Task: estimate the PBEsol on rescaled r2SCAN geometries result for an extra C atom in amorphous Ta36Si14N50 (in one cell, at the most stable site, with nearby atoms Ta 2.03, Ta 2.21, Ta 2.25, Ta 2.39, Ta 2.58 Å away, without zero-point energy) (remark: not checked against measurements; a most stable site has a host atom moved to another place, and a lower one may have been missed; a learned potential made the glass).
Answer: solution energy at the most stable site per atom, relative to diamond -0.14 eV

Q: What does RPBE on rescaled r2SCAN geometries give for one additional Ar atom incorporated in an amorphous MoN matrix (in one cell, at the most stable site, with nearby atoms N 2.45, N 2.64, Mo 2.68, N 2.71, Mo 2.72, N 2.79, Mo 3.03, Mo 3.08, Mo 3.14, Mo 3.35, Mo 3.37, Mo 3.42 Å away, without zero-point energy) (remark: not checked against measurements; a site's energy may be too low, if the glass itself settled; a most stable site has a host atom moved to another place, and a lower one may have been missed; a learned potential made the glass)?
A: The ΔE_sol,min per atom (Ar gas reference) is 4.51 eV.

Q: What does DFT (r2SCAN) give for one additional Cl atom incorporated in an amorphous W₂N matrix (energetically most favourable site in one cell, with tungsten neighbours 2.37, 2.46, 2.60 and 2.69 Å away, ZPVE omitted) (remark: not checked against measurements; a most stable site has a host atom moved to another place, and a lower one may have been missed; a learned potential made the glass)?
A: The incorporation energy per atom at the most stable site (Cl₂ gas reference) is 0.47 eV.

Q: What does PBEsol on rescaled r2SCAN geometries give for one additional He atom incorporated in an amorphous Ta₄N₅ matrix (in one cell, at the most stable site, with nearby atoms N 2.39, N 2.48, N 2.50, N 2.51, N 2.52, Ta 2.57, Ta 2.93, Ta 2.96, Ta 3.08, Ta 3.24 Å away, without zero-point energy) (remark: not checked against measurements; a learned potential made the glass)?
A: The ΔE_sol,min per atom (He gas reference) is 0.63 eV.

Q: What does RPBE on rescaled r2SCAN geometries give for one additional F atom incorporated in an amorphous W₄N matrix (single-cell value, strongest binding site, W neighbor distances 2.12/2.17/2.28 Å, w/o ZPE) (remark: not checked against measurements; a cell of the glass isn't fully settled; a learned potential made the glass)?
A: The incorporation energy per atom at the most stable site (F₂ gas reference) is -1.97 eV.

Q: What does RPBE on rescaled r2SCAN geometries give for one additional N atom incorporated in an amorphous Ta₅₀C₂₅N₂₅ matrix (single supercell, most stable site, Ta neighbour distances 2.00, 2.11, 2.24, 2.35, 2.37 Å, ZPE-uncorrected) (remark: not checked against measurements; a most stable site has a host atom moved to another place, and a lower one may have been missed; a learned potential made the glass)?
A: The incorporation energy per atom at the most stable site (N₂ gas reference) is -1.12 eV.

Task: estimate the DFT (r2SCAN) result for one additional O atom incorporated in an amorphous W₂N matrix (energetically most favourable site in one cell, with tungsten neighbours 2.03, 2.03, 2.10 and 2.35 Å away, ZPVE omitted) (remark: not checked against measurements; a cell of the glass isn't fully settled; a most stable site has a host atom moved to another place, and a lower one may have been missed; a learned potential made the glass).
Answer: energy of solution per solute atom at the most favorable site with respect to gas-phase triplet O₂ -2.99 eV